First-principles data

crystal & symmetry & theory & CIE L* & redness (a*) & yellowness (b*) & colour coordinate C* (CIELAB) \\
\hline
Ca$_2$SnBiN & P4/mmm & r2SCAN meta-GGA & 77 & 4 & 1 & 4 \\
Mg$_2$PdAu$_5$ & Pbam & r2SCAN meta-GGA & 81 & 7 & 5 & 8 \\
Hf$_4$VBi$_2$ & I4/mcm & r2SCAN meta-GGA & 78 & -1 & 1 & 1 \\
Li$_2$PtP & R3m & r2SCAN meta-GGA & 75 & 3 & 13 & 14 \\
SrIn3 & Cmcm & r2SCAN meta-GGA & 86 & 0.00 & 4 & 4 \\
PdIn$_6$Ge$_2$ & P-62m & r2SCAN meta-GGA & 91 & -1 & 0.00 & 1 \\
TiS & I4$_1$md & r2SCAN meta-GGA & 73 & 2 & 5 & 6 \\
Zr5CBi3 & P63/mcm & r2SCAN meta-GGA & 77 & 1 & 2 & 2 \\
Sr$_2$Au$_3$In$_4$Sn & P-4m2 & r2SCAN meta-GGA & 80 & 4 & 3 & 5 \\
RaTl$_3$ & P6$_3$/mmc & r2SCAN meta-GGA & 84 & -1 & 2 & 2 \\
ordered Sr$_{0.5}$Ca$_{0.5}$RuSi$_2$ & Pm & r2SCAN meta-GGA & 70 & 0.00 & -2 & 2 \\
LaAuGa$_2$ & Cmcm & r2SCAN meta-GGA & 78 & -2 & 5 & 6 \\
TaFeNiIr & Pmmm & r2SCAN meta-GGA & 83 & -1 & 0.00 & 1 \\
NbNi$_6$Zn$_5$ & P2/m & r2SCAN meta-GGA & 81 & 0.00 & 4 & 4 \\
ScMnCoB2 & I-4m2 & r2SCAN meta-GGA & 79 & -2 & 2 & 3 \\
Bi4InTe7 & P-3m1 & r²SCAN+rVV10 & 84 & -2 & -6 & 7 \\
YPd$_2$Zn & P6$_3$/mmc & r2SCAN meta-GGA & 74 & 7 & 4 & 9 \\
LaYRu & I4mm & r²SCAN+rVV10 & 77 & 1 & 1 & 2 \\
PrMgRh & Pnma & r2SCAN meta-GGA & 80 & -1 & -1 & 1 \\
Zr$_4$AlSi & I422 & r2SCAN meta-GGA & 76 & 0.00 & -1 & 1 \\
Mn & Im-3m & r2SCAN meta-GGA & 66 & -4 & 6 & 7 \\
ThMo$_2$Si$_2$C & P4/mmm & r2SCAN meta-GGA & 76 & 7 & 4 & 8 \\
CrNiP & P-62m & r2SCAN meta-GGA & 74 & -1 & 4 & 4 \\
La$_2$Pd$_3$AuAs$_4$ & P-4m2 & r2SCAN meta-GGA & 74 & -1 & -1 & 2 \\